r2SCAN+rVV10 gives a 180° domain wall on the (010) plane of Pca2_1 HfO2 (with the tetragonal pattern reversed and the polar layers shifted by half a cell, at -1% biaxial strain across the polar axis) (remark: not checked against measurements) a difference in polarization between the two sides of the wall, O staying in its cation tetrahedron of 114.3 μC/cm² and a normal expansion at the domain wall, δ⊥ of 5 pm.